DFT results

Compound, Space group, Case, experimental value, Functional, Remark, Result
PZT 50/50, P4/mmm, -, -, DD-RSH-CAM, -, theoretical energy band gap 3.43 eV
Pb3HgS4, P4/mmm, -, -, PET-MAD-S 1.6 (machine-learned potential), without LO-TO splitting, maximum zone-center phonon frequency (no LO-TO splitting) 250 cm⁻¹
BaAgBr6, C2/m, -, -, PET-MAD-S 1.6 (machine-learned potential), without LO-TO splitting, maximum zone-center phonon frequency (no LO-TO splitting) 222 cm⁻¹
HfTi2C2, P3m1, -, -, LDA, -, electronic density of states near the Fermi level (within about 0.2 eV) 0.388 states/eV per atom
YZr2N3, I4/mmm, -, -, PBEsol, -, volume per atom 12.5 Å³ per atom
LaCuV2O7Cl, P4/mmm, on the lattice of LaCuTa2O7Cl, -, r²SCAN, -, average nearest-neighbor distance ⟨d_NN⟩ 2.014 Å; average of the 6 shortest interatomic distances from the V site 1.961 Å
Y2C electride, R-3m, -, -, vdW-DF-C09, -, electronic density of states near the Fermi level (within about 0.2 eV) 0.926 states/eV per atom; ⟨v_F⟩ 2.255 10⁵ m/s
Ca8Te3SeF8, C2/m, -, -, PBEsol, -, volume per atom 18.6 Å³ per atom
CoPt2Ni9, P4/mmm, -, -, PBEsol, -, net magnetic moment μ 0.67 μB per atom
Ta2Ag2C, R-3m, -, -, r²SCAN, -, ΔH_f -0.21 eV/atom
C4H8N3O4P, P1, -, -, rVV10, -, theoretical energy band gap 3.28 eV
Sn4SO7, R3, -, -, MACE-MPA-0 (machine-learned potential), -, volume per atom 12.5 Å³ per atom
NdGeSi, Cmcm, -, -, HISS, -, volume per atom 22.5 Å³ per atom
Mn3Ga, Fm-3m, -, "Mn3Ga (cubic D0_3, Fm-3m): saturation moment per atom 0.133 μB (film, 300 K, on V-buffered MgO, possible atomic disorder)", LDA (VWN), not the ground state, net magnetic moment μ 1.63 μB per atom
TlRbLi2TeSe, Pm, +3% biaxial strain in the (001) plane, -, PBEsol, -, m_h* (harmonic average over directions) 0.499 m0; strain energy 5.730 meV per atom; average in-plane stress (tensile positive) 1.109 GPa
CaLaSe2, P4/mmm, -1.5% biaxial strain in the (001) plane, -, r²SCAN, -, volume per atom 26.8 Å³ per atom